Q: What does r²SCAN give for rhodium replacing carbon (RhC) in 4H-carborundum (substitutional site 2a, coordination number 4 with Si ligands, mean bond length at the site 1.89 Å) (remark: this charge state isn't settled)?
A: The shortest Rh–Si separation, defect charge 0 is 2.21 Å, the off-centre displacement of the Rh atom at charge 0 is 0.47 Å, the shortest Rh–Si separation, defect charge -1 is 2.21 Å and the off-centre displacement of the Rh atom at charge -1 is 0.54 Å.

Task: estimate the rev-vdW-DF2//r²SCAN+rVV10 result for the reaction In(acac)* + 2 F* → In vacancy + InF2(acac)(g) at a top In atom (originally bonded to 3 O and 3 F) on bixbyite-structure In2O3(111) fluorinated to 3.4 F per nm² (A = 1.78 nm² per surface cell) (remark: not checked against measurements; a state may be metastable).
Answer: desorption energy (E_des) of the etch product 4.91 eV

Q: What does ωB97M-V//r²SCAN+rVV10 give for the enol tautomer of acetylacetone on pristine GaN(10-10) (coverage 1.01 per nm², reacted: split into C5H7O2 (on Ga) and H (on N), 1 O-H bond opened) (remark: not checked against measurements; other products may be lower)?
A: The ΔE_ads, reactive, from the gas phase (exothermic < 0) is -3.80 eV.

Q: What does r²SCAN give for cleavage on the (211) plane of ZrC (space group Fm-3m) (a cut that shares one atomic plane's atoms between the two sides, with C outermost on one side and Zr on the other) (remark: r2SCAN probably overstates the clean faces' magnetism; this cut was chosen for its relaxed work, and a flat one may break fewer bonds)?
A: The decohesion stress at 0.15 Å opening without atomic relaxation is 24.0 GPa, the decohesion stress at 0.3 Å opening without atomic relaxation is 39.4 GPa, the decohesion stress at 0.45 Å opening without atomic relaxation is 48.3 GPa, the decohesion stress at 0.6 Å opening without atomic relaxation is 52.4 GPa, the decohesion stress at 0.71 Å opening without atomic relaxation is 53.2 GPa and the decohesion stress at 0.8 Å opening without atomic relaxation is 52.8 GPa.

Task: estimate the PBEsol + Landauer transport result for the B impurity in a Σ7 [-111](321) symmetric tilt boundary of BCC W (at interstitial sites, 5.32 atoms nm⁻² of solute) (remark: the same calculation in r2SCAN missed its lab check on pure metals' clean boundaries; the solute changed the boundary's structure; may not be converged).
Answer: solute-induced increase in specific grain boundary resistance 0.3 fΩ m², specific resistance 1.40 fΩ m², mean reflection coefficient for electrons 56.2 % and Landauer–Büttiker conductance per unit area 0.4009 ×10¹⁵ S/m²

Q: What does LAK on r²SCAN geometries give for a Zn atom (bonded to 4 O; to 5 O without the defect; 3.36 Å from the defect) at interstitial H (charge -1; as H on metal; nearest metals Ga at 1.6 Å, Ga at 2.4 Å, Ga at 2.7 Å, Ga at 2.8 Å and Zn at 3.4 Å) in a-In–Ga–Zn–O with cation ratio In:Ga:Zn = 1:2:1 (remark: such values missed their lab check; a learned potential made the glass; usually not the lowest form at this charge)?
A: The ⁶⁷Zn quadrupolar coupling constant C_Q is -27.9 MHz.

Q: What does transition-state theory on r²SCAN+rVV10 give for the reaction [C2H3O2]* + Ru(PhEt)(Et-chd) → [C2H3O2]Ru(PhEt)* + Et-chd (Ru(PhEt)(Et-chd) = (1-ethyl-1,4-cyclohexadiene)(ethylbenzene)ruthenium) at a full inhibitor layer of acetic acid (bound by AcOH + OH* → C2H3O2* + H2O; 3.4 per nm²) on amorphous SiO2 with 4.1 OH per 100 Å² of surface (lateral cell area 1.45 nm², under 10 Pa of gas) (remark: not checked against measurements; from a constrained structure, not a true saddle; one patch of a glass that a learned potential made; the products lie above the transition state; the slab has a lower form; with estimated vibrations)?
A: The log10 of the net rate per site in s⁻¹ at 150 °C, ignoring competing reactions is -23.6, the log10 of the net rate per site in s⁻¹ at 250 °C, ignoring competing reactions is -18.5 and the log10 of the net rate per site in s⁻¹ at 350 °C, ignoring competing reactions is -15.7.

Task: estimate the transition-state theory on optB88-vdW//r²SCAN+rVV10 result for (cyclopentadienyl)tris(dimethylamido)hafnium adsorbed on a full inhibitor layer of 2,2,6,6-tetramethyl-3,5-heptanedione (enol) (bound by Hthd + OH* → C11H19O2* + H2O; 1.7 per nm²), less one molecule per cell, on amorphous HfO2 with 6.7 OH per 100 Å² of surface (slab cell with a surface area of 1.19 nm²) (remark: not checked against measurements; one patch of a glass that a learned potential made; with estimated vibrations).
Answer: Arrhenius activation energy for molecular desorption (250 °C) 1.33 eV, base-10 logarithm of the rate constant for desorption of the intact molecule in s⁻¹ at 150 °C 3.2, base-10 logarithm of the rate constant for desorption of the intact molecule in s⁻¹ at 250 °C 6.3 and base-10 logarithm of the rate constant for desorption of the intact molecule in s⁻¹ at 350 °C 8.3

Task: estimate the LDA on PBEsol geometries result for disorder due to antisite defects in OsAl (space group Pm-3m, cubic) (degree of long-range order η = 0.00, 1 for perfect order, 0 for a random alloy) (remark: run without spin, though such a defect may be magnetic; the lattice partly rebuilt itself on relaxing; a cell changed shape, which a film might not allow).
Answer: DOS at E_F 0.59 states/(eV atom) and E − E_perfect per atom 0.239 eV/atom

Q: What does RPBE//r²SCAN+rVV10 give for the etch step (*Ge)GeF3 + HF(g) → *GeH + GeF4(g) (HF breaking the last Ge-Ge back bond; once the site has reacted with 2 HF) on (111)-oriented germanium in which every top surface atom carries one H atom (1.25 nm² slab model) (remark: not checked against measurements; a better way to the gas may need less; may include the relief of strain in an etched pit; other bonds change too; the product probably lies well above its usual form)?
A: The desorption energy E_des of the volatile product is -0.24 eV.

Task: estimate the ωB97X-D3(BJ) result for gaseous Rh(C4H6)⁺ (singlet, cation of: (butadiene)rhodium).
Answer: ZPVE 2.435 eV

Q: What does GGA-PBEsol give for a single ruthenium adatom on ruthenium (0001) with lead on a quarter of the top-layer lattice sites (remark: the adatom is metastable, as it's lower once it enters or rearranges the surface; the added element's arrangement is assumed)?
A: The place-exchange energy with a surface atom is -2.477 eV.

Q: What does GGA-PBEsol give for the band of the Si-H stretch of SiH bonded to three Ge (mixed with the Si-H stretch of SiH bonded to two Ge and Si; one mode per cell) at the reacting site before the step Si-H* + Hf(NMe2)4 → Si-Hf(NMe2)3* + HNMe2 on Si0.5Ge0.5(100)-(2×1) with the single dangling bond of every dimer atom passivated by H (A_cell = 1.2 nm²) (remark: not checked against measurements; one random arrangement of the alloy)?
A: The I_IR per cell (E ⊥ surface) is 0.1 km/mol.

Q: What does PBEsol (partly with r²SCAN force constants) + T-matrix and Boltzmann transport give for oxygen replacing antimony (OSb) in cubic aluminium antimonide (1E20 defects/cm3 of charge -1, O relaxes away from the ideal site, phonon scattering by carriers not included) (remark: the same calculation in r2SCAN missed its lab check on dopants that give free carriers; the defect's scattering is probably a little low)?
A: The κ_ph at T = 200 K is 15.0 W/m-K, the κ_ph at T = 400 K is 9.62 W/m-K and the κ_ph at T = 600 K is 7.33 W/m-K.

Task: estimate the r²SCAN result for Pnma Rh2Si(010) with a flat, clean surface (single primitive cell in the surface plane, no lateral supercell).
Answer: surface interlayer relaxation Δd_12/d_0 (negative for contraction) -1.8 %

Task: estimate the r²SCAN-D4//PBE0-D3(BJ) result for the gas-phase reaction Zr(NH2)2(NMe2)2 → Zr(NH2)2(NMe2) + NMe2 (remark: not checked against measurements).
Answer: BDE at 298 K 335.8 kJ/mol

Q: What does r²SCAN give for V_O + 2 Cl near the a-HfO2/a-In2O3 interface (depth in a-In2O3 = 0.6 Å, relative to interface 1) (remark: one site in one model; a metastable level in HSE06; the glass itself may hold the carrier; includes a wider rearrangement of the stack; the same calculation in HSE06 missed its lab check)?
A: The (+2/+1) charge transition level above the VBM of amorphous In2O3 is 0.48 eV and the (+1/0) charge transition level above the VBM of amorphous In2O3 is 0.37 eV.

Task: estimate the ωB97M-V//ωB97X-D3(BJ) result for the gas-phase dissociative electron attachment e⁻ + W(OH) → W + OH⁻ (remark: not checked against measurements; includes a large, rough spin-orbit shift; a ground state's spin is unsure).
Answer: thermochemical reaction threshold ΔE(0 K) 2.95 eV

Task: estimate the RPBE//r²SCAN+rVV10 result for the reaction Me* + H* → CH4 (ligand's removal by adsorbed hydrogen; following CH4 → Me* + H*) on unpassivated Ir(111) surface (lateral cell area of 1.02 nm²) (remark: not checked against measurements).
Answer: reaction energy ΔE_r to the isolated products -0.48 eV, ΔE_rxn (adsorbed products, before desorption) -0.35 eV and energy of desorption of the gaseous product -0.14 eV

Task: estimate the ωB97M(2) with measured sublimation enthalpies and rev-vdW-DF2's formation energy of the solid result for the reaction 3 Rh(CH2CHCH2)3(g) + 2 Si2H6(g) → Rh3Si4(s) + 9 CH3CHCH2(g) + 3/2 H2(g) (remark: the same calculation in ωB97M-V missed its lab check).
Answer: reaction enthalpy at 298 K -11.27 eV

Q: What does r²SCAN+rVV10 give for a free-standing (110) film of 4 cation layers cut from rutile (P42/mnm) TiO2 (2×1 cell, with 4 HF taken up on each face per 38 Å² cell) (remark: not checked against measurements; some molecules are loosely bound and turn easily; sensitive to the arrangement of H; the k-mesh can miss a band edge)?
A: The ionization energy averaged over both surfaces is 8.39 eV, the depth of the conduction band minimum below the vacuum level, averaged over both faces is 6.05 eV and the calculated E_g (counting any surface states) is 2.34 eV.

Q: What does ωB97M(2)//PBE0-D3(BJ) give for the gas-phase reaction CoEt(CO)4 → Co(CO)4 + Et (remark: far from the other functionals)?
A: The BDE at 298 K is 229.0 kJ/mol.

Q: What does HSE give for rubidium hexabromoantimonate(IV) (space group Fm-3m, cubic) (after r2SCAN structural relaxation) (remark: without dispersion, so weakly bound layers or chains may lie too far apart)?
A: The ρ₀λ product (constant mean free path approximation) is 64.8 ×10⁻¹⁶ Ω m².

Q: What does binary-encounter-Bethe (BEB) theory on Hartree-Fock orbitals with an ωB97M-V threshold give for gaseous MnMe(CO)3 (name: tricarbonyl(methyl)manganese) (remark: not checked against measurements; Hartree-Fock's electronic state may differ from DFT's; a ground state's spin is unsure)?
A: The total cross section for ionization by electron impact at 70 eV is 13.4 Å², the total cross section for ionization by electron impact at 100 eV is 13.8 Å², the total cross section for ionization by electron impact at 200 eV is 12.0 Å², the total cross section for ionization by electron impact at 500 eV is 7.58 Å² and the total cross section for ionization by electron impact at 1000 eV is 4.75 Å².